Calculated properties

Crystal & Space group & System & Theory & Remark & Result \\
\hline
SrPbTi$_{2}$O$_{6}$ & P4/mmm & -3% uniaxial strain along [001], other dimensions held & WC & doubtful & conduction-band effective mass 0.60 m₀ \\
TbGaAs & P-6m2 & - & DFT (PBEsol) & - & E$_{form}$ -0.71 eV atom⁻¹ \\
In3Ga3P5As & P3m1 & - & r2SCAN meta-GGA & - & conduction-band effective mass 0.09 m₀ \\
CoAl & P213 & - & EAM (force field) & - & volume 14.0 Å3/atom \\
TlNiSb2 & P-4m2 & - & DFT (PBEsol) & - & frequency of the lowest Γ-point optical mode (negative values denote imaginary frequencies) 46.95 cm⁻¹ \\
NbN & Fm-3m & - & r2SCAN meta-GGA & - & avg. Fermi velocity v$_{F}$ 8.990 10⁵ m/s \\
NbO2 & C2/m & +2.4% biaxial strain in the (100) plane & SevenNet-l3i5 (machine-learned potential) & - & E$_{strain}$ 8.255 meV/atom; half-trace of the in-plane stress tensor (compression negative) 4.082 GPa \\
ordered Hf$_{0.5}$Zr$_{0.5}$S$_{2}$ & - & two-dimensional crystal & HSE06 hybrid DFT & - & EA 5.00 eV \\
CdHgS2 & P3m1 & +2.4% biaxial strain in the (10-10) plane, other dimensions held & DFT (PBEsol) & - & mean nearest-neighbour (NN) spacing 2.571 Å; distance from mercury to the closest atom in its first coordination shell 2.580 Å; maximum first-shell bond length around mercury 2.596 Å \\
CuGaS$_{2}$ & P4/mmm & -2.4% uniaxial strain along [001] & LDA (VWN) & - & D(E) averaged from about 0.2 eV below to about 0.2 eV above E$_{F}$ 0.363 states/eV per atom; avg. Fermi velocity v$_{F}$ 7.158 10⁵ m/s \\
GaIn$_{2}$AlO$_{6}$ & R3 & - & r2SCAN meta-GGA & - & m$_{h}$* (harmonic average over directions) 1.905 m₀ \\
Lu$_{2}$HfSiO$_{7}$ & Cm & - & DFT (PBEsol) & - & volume 14.0 Å3/atom \\